transition-state theory on ωB97M-V//r²SCAN+rVV10 run on wurtzite ZnO(0001) surface hydroxylated with 5.6 OH/nm² at bridging sites, MoF6 adsorbed, 1.08 nm² slab cell, gas phase at 10 Pa (remark: not checked against measurements; includes a rearrangement of the surface; the polar slab has an unscreened field) finished: log10 of the equilibrium fractional coverage by the intact molecule, ignoring reactions (250 °C) = 0.0
rev-vdW-DF2//r²SCAN+rVV10 run on Si(100)-(2×1), with one H on each dimer atom, carrying the product of Si-H* + MoO2Cl2 → Si-MoO2Cl* + HCl (with one of its O inserted into a bond of the surface), reaction MoOCl(μ-O)* + H2 → MoHCl(OH)(μ-O)*, 1.18 nm² periodic slab model (remark: not checked against measurements; a barrierless path may exist; a spin crossing wasn't calculated; its electronic state is in doubt; the path was followed in a higher electronic state; the precursor's own reaction is doubtful) finished: activation barrier (from the adsorbed state) = 1.18 eV, largest barrier from a minimum on the path itself = 1.82 eV
HSE06-D3(BJ)//r²SCAN+rVV10 run on a-HfO2 slab with 6.7 surface OH per nm², reaction C3H7O* + H2O → iPrOH + OH* at a full inhibitor layer of isopropanol (bound by iPrOH + OH* → C3H7O* + H2O; 5.0 per nm²), 1.19 nm² periodic slab model (remark: r2SCAN+rVV10 missed its lab check on layers' densities and losses; an unconfirmed saddle; one patch of a glass that a learned potential made; the top comes before the co-reactant splits) finished: activation barrier (from the adsorbed state) = 0.83 eV, transition-state energy (relative to the separated reactants) = 0.11 eV
transition-state theory on r²SCAN+rVV10 run on amorphous SiO2 with 4.1 OH per nm², carrying the product of O-H* + Ru(cymene)(chd) → O-Ru(cymene)(chd·H)*, reaction Ru(cymene)(chd·H)* + H2 → RuH(cymene)* + chd·H2, 1.45 nm² cell, gas at 10 Pa (remark: not checked against measurements; a higher saddle may lie on the way; a lower path may exist; a structure isn't fully relaxed; one patch of a glass that a learned potential made; the precursor's own reaction is doubtful; the slab has a lower form; with estimated vibrations) finished: log10 of the prefactor of the reaction from the adsorbed state in s⁻¹ (250 °C) = 9.8, log10 of the rate constant of the reaction from the adsorbed state in s⁻¹ (250 °C) = -2.9
rev-vdW-DF2//r²SCAN+rVV10 run on bare W-terminated WC(0001), reaction Ru(tmm)(CO)3 → Ru(tmm)(CO)2* + CO* (Ru(tmm)(CO)3 = tricarbonyl(trimethylenemethane)ruthenium), 0.88 nm² periodic slab model (remark: r2SCAN+rVV10 missed its lab check on barriers; a lower path may exist; the adsorbed molecule has a nearly broken bond) finished: activation barrier (from the adsorbed state) = 0.39 eV
rev-vdW-DF2//r²SCAN+rVV10 run on a-Al2O3 (7.2 OH nm⁻²) holding the O-Ru(C5H5)* left by the reaction of bis(cyclopentadienyl)ruthenium with O-H*, which releases cyclopentadiene, reaction Ru(C5H5)* + H2 → RuH* + CpH, 1.11 nm² periodic slab model (remark: not checked against measurements; a lower path may exist; one patch of a glass that a learned potential made; the slab has a lower form) finished: transition-state energy (relative to the separated reactants) = 1.10 eV
transition-state theory on r²SCAN+rVV10 run on fully OH-covered 4H-SiC(0001) with one OH on each top Si site, tricarbonyl(2,3-dimethylbutadiene)ruthenium adsorbed, 0.98 nm² slab cell, gas phase at 10 Pa (remark: not checked against measurements; on the hexagonally stacked one of this polytype's two terraces) finished: log10 of the equilibrium fractional coverage by the intact molecule, ignoring reactions (250 °C) = -8.9
RPBE//r²SCAN+rVV10 run on bare Ru(0001) slab, reaction Cu(hfac)2 → C10HCuF12O4* + H* (by C-H scission; Cu(hfac)2 = bis(hexafluoroacetylacetonato)copper), 1.57 nm² periodic slab model (remark: r2SCAN+rVV10 missed its lab check on barriers) finished: transition-state energy (relative to the separated reactants) = 1.24 eV